Calculated properties

Calculations on Mg$_2$PbHgTe$_4$ (C2/m) with LDA yield an average DOS within approximately ±0.2 eV of the Fermi level of 0.231 states/eV per atom.
With r²SCAN, we obtain for HfZrTi2Ni4Si4 (Cm) (+2.4% uniaxial strain along [100]) a calculated band gap E$_g$ of 0.00 eV.
Calculations on Ag$_4$Pt$_7$ (C2/m) with GGA-PBEsol yield a mean atomic volume of 15.5 Å3/atom.
With HSE, we obtain for POF (P4$_1$2$_1$2) a calculated minimum direct energy gap of 3.728 eV.